Simulation summary

Ru(0001), with a quarter layer of O in hcp hollows (2×2), surface Ru atom (bonded to 9 Ru, and to Cl of the adsorbate; 1.2 Å below the adsorbate-free surface's top heavy atom; one of 3 alike) beside intact adsorbed TiCl4, coverage 0.99 per nm² by RPBE ΔSCF on r2SCAN+rVV10 geometries (remark: its lab check passed, but had no case like this; partly dissociated, with a bond stretched by over 18%; at best metastable, as a reacted form is lower; a bond of the surface opens) => binding energy E_b of the ruthenium 3d5/2 level with respect to the Fermi energy after calibration to one experimental line 279.75 eV, Ru 3d5/2 core-level shift with respect to the substrate line -0.24 eV